Within r2SCAN meta-GGA, B2 Fe1 Mn4 Si1 (space group No. 140) is found to have a shear elastic modulus of 135 GPa and an E-modulus of 324 GPa.